r2SCAN+rVV10 predicts that a bilayer of H-WSeTe (Se-W-Te from the bottom) with its upper layer shifted 5/12 of the cell's long diagonal from AbA AcA stacking (sites lettered from the bottom, anions in capitals, AbA BaB is at 1/3) (remark: not checked against measurements) has an energy difference ΔE with respect to the AbA BaB stacking order of 12.79 meV per unit cell, an interlayer separation measured between the facing planes of atoms of 3.468 Å and a ΔV (top vacuum − bottom vacuum) of 1400.0 mV.
rev-vdW-DF2 predicts that a bilayer of H-MoSeTe (Te-Mo-Se from the bottom) on H-MoSeTe (Se-Mo-Te from the bottom) in AbA AcA stacking (sites lettered from the bottom, anions in capitals) (remark: not checked against measurements; sensitive to the choice of valence shells) has an energy difference ΔE with respect to the AbA BaB stacking order of 91.49 meV per unit cell and an interlayer separation measured between the facing planes of atoms of 4.140 Å.
r2SCAN+rVV10 gives an antiparallel bilayer of H-WTe2 with its upper layer shifted 1/6 of the cell's long diagonal from AbA AcA stacking (sites lettered from the bottom, anions in capitals, AbA BaB is at 1/3) (remark: not checked against measurements) an energy difference ΔE with respect to the AbA BaB stacking order of 61.70 meV per unit cell and an interlayer separation measured between the facing planes of atoms of 3.952 Å.